First-principles data

Crystal  Space group  Theory  Valence spin splitting [meV]  Valence spin splitting coefficient α [eV Å]  Conduction spin splitting [meV]  Conduction spin splitting coefficient α [eV Å]
Cs2PSe5  P-1  r2SCAN with spin–orbit coupling  0.00  0.00  0.00  0.00